Calculated properties

With HSE, we obtain for monoclinic AgMgS2O8 (space group C2/m) a calculated band gap of 1.5 eV.